Compound & Symmetry & Theory & Result \\
\hline
Cs4InCl5 & I4 & r2SCAN+rVV10 & energy above the hull (EAH) 63 meV per atom; atomisation energy per atom 3.27 eV per atom; ρ_calc 3.55 g/cc \\
BaCaAl & I4mm & r2SCAN meta-GGA & shear modulus 13.4 GPa; Young modulus 32.7 GPa; Poisson's coefficient ν 0.22; ρ_calc 2.99 g/cc; bulk modulus 19.7 GPa; Ranganathan–Ostoja-Starzewski anisotropy index 0.90 \\